Calculated properties

Compound, Symmetry, System, Theory, Remark, Result, measured
Sr3P2, "P-3m1, #164", "(10-10)-oriented surface, 17.6 Å thin film", HISS+SOC, -, calculated lowest direct bandgap 0.665 eV, -
Y4ScSb5, "I4/m, #87", "(100)-oriented surface, 14.4 Å thin film", HSE06 hybrid DFT, -, WF 4.12 eV, -
Cu6Al, "R-3m, #166", "(11-20)-oriented surface, 5.2 Å thin film", DFT (PBEsol), -, WF 4.38 eV, -
UCoSn, "P-62m, #189", "(10-10)-oriented surface, 6.0 Å thin film", DFT (PBEsol), doubtful, average nearest-neighbour interatomic distance 2.505 Å; shortest interatomic distance d_min 2.219 Å, -
ordered Sc0.375Ga0.375Al0.25N, "C2/m, #12", -, r2SCAN meta-GGA, -, lattice parameter a 9.595 Å; unit cell dimension b 4.385 Å; unit-cell parameter c 8.437 Å, -
Cd3PI3, "Pm, #6", "cadmium-site mercury (Hg_Cd) (site 2 of 3), on 1 of 12 sublattice sites", RS-DDH, -, calculated max. energy gap near EF 2.520 eV; calculated gap between the highest occupied and lowest unoccupied levels 2.520 eV, -
TaNbInC, "P-6m2, #187", "neutral tantalum-on-indium antisite defect (Ta_In) (next to 6 In and 6 Ta), 32-site supercell, all Δμ = 0 relative to the elemental phases", DFT (PBEsol), -, energy of formation 0.46 eV, -
Rh6Al2B, "Fm-3m, #225", "(111)-oriented surface, 4.5 Å thin film", HSE06 hybrid DFT, -, WF 4.80 eV, -
NaCr3O8, "C2/m, #12", "oxygen-site phosphorus (P_O) (site 3 of 3), on 1 of 24 sublattice sites", mTASK, -, total spin magnetic moment of the cell 10 μB; largest single-site spin moment (m_max) 3.059 μB, -
RbFeS2, "C2/c, #15", "(001)-oriented surface, 9.5 Å thin film", r2SCAN meta-GGA, -, E_vac − E_VBM 4.78 eV, -
CaAl2O4, "P21/m, #11", -, GAM, -, calculated max. energy gap near EF 5.217 eV; calculated gap between the highest occupied and lowest unoccupied levels 5.217 eV, -
Pb3CdS4, "Imm2, #44", "(100)-oriented surface, 6.1 Å thin film", HSE06 hybrid DFT, -, average nearest-neighbour interatomic distance 2.551 Å; height difference between the highest and lowest nuclei in the film 4.040 Å; shortest interatomic distance d_min 2.349 Å, -
Ag3Sn, "I4/mmm, #139", -, HSE06 hybrid DFT, doubtful: it includes the strain energy of another functional's geometry, ΔHf -0.01 eV/atom, Ag3Sn (Pmmn): formation enthalpy -16.8 kJ/mol (298 K)
MgZrIrIn, "F-43m, #216", "(110)-oriented surface, 6.9 Å thin film", HSE06 hybrid DFT, -, calculated band gap 0.00 eV, -
VCr7, "Cmmm, #65", -, DFT (PBEsol), -, N(E) within ~0.4 eV of EF 0.636 states/eV per atom, -
In5S7, "C2/m, #12", "sulfur-site tellurium (Te_S) (site 3 of 4), on 1 of 21 sublattice sites", r2SCAN+SOC, -, N(E) within ~0.4 eV of EF 0.153 states/eV per atom, -
Y3ScC2Se2, "P3m1, #156", "(11-20)-oriented surface, 9.1 Å thin film", HSE06 hybrid DFT, -, E_vac − E_CBM 3.26 eV, -
ordered In0.125Ga0.625Al0.25Sb, "P1, #1", -, r2SCAN meta-GGA, -, lattice parameter a 4.375 Å; unit cell dimension b 7.551 Å; unit-cell parameter c 15.06 Å, -
MgSc3O, "Pm-3m, #221", -, DFT-LDA, -, N(E) within ~0.4 eV of EF 0.726 states/eV per atom, -
Ba2La4Sb3O2, I4/mmm, "(101) surface, 4.8 Å film", HSE06 hybrid DFT, doubtful: it includes the strain energy of another functional's geometry, surface energy per unit area 0.64 J/m^2, -
ordered Cd0.75Hg0.25S0.5Te0.5, "P3m1, #156", -, PET-MAD-S 1.6+D3(BJ) (machine-learned potential), -, ΔHf -0.54 eV/atom, -
SnGeSi4N8, Pm, -, HSE06 hybrid DFT, -, calculated max. energy gap near EF 4.283 eV; calculated gap between the highest occupied and lowest unoccupied levels 4.283 eV, -
Zr2PdSb3, "P-4m2, #115", -, r2SCAN+SOC, -, N(E) within ~0.4 eV of EF 0.483 states/eV per atom, -
chalcopyrite CuAlS2, -, "aluminum-site germanium (Ge_Al), on 1 of 8 sublattice sites", DFT (PBEsol), -, calculated max. energy gap near EF 0.724 eV; calculated gap between the highest occupied and lowest unoccupied levels 0.000 eV, "undoped CuAlS2 (chalcopyrite, I-42d): band gap 3.49 eV (300 K, direct, electroreflectance)"
Cr3Ir, Pm-3n, -, PBEsol+DMFT, -, largest paramagnetic-state d-shell local moment at long times 0.466 μB; largest equal-time local magnetic moment of any d shell 2.061 μB, -
MnGa2O4, "C2/m, #12", "(110)-oriented surface, 11.5 Å thin film", DFT-LDA, not the ground state, largest single-site spin moment (m_max) 4.740 μB, -
KMnVF6, "P312, #149", "(11-20)-oriented surface, 8.2 Å thin film", HSE06 hybrid DFT, -, calculated band gap 3.33 eV, -
ordered GaAs0.5Sb0.5, "Pmn21, #31", "gallium-site aluminum (Al_Ga) (site 3 of 4), on 1 of 16 sublattice sites", HSE06 hybrid DFT, -, energy of substitution -0.17 eV, -
Sr2SnO2S2, "C2/m, #12", "sulfur-site selenium (Se_S), on 1 of 8 sublattice sites", DFT-LDA, -, calculated max. energy gap near EF 2.043 eV; calculated gap between the highest occupied and lowest unoccupied levels 2.043 eV, -
ScIrBi, "F-43m, #216", "neutral iridium vacancy (V_Ir), 24-site supercell, all Δμ = 0 relative to the elemental phases", r2SCAN meta-GGA, -, energy of formation 0.93 eV, -
1T-TaS2, -, "tantalum-site ruthenium (Ru_Ta), with 11.1% ruthenium", TM, -, N(E) within ~0.4 eV of EF 0.390 states/eV per atom, -
Sc2HfNiCu2Al3, "Amm2, #38", "(010)-oriented surface, 6.0 Å thin film", DFT (PBEsol), -, surface energy per unit area 1.93 J/m^2, -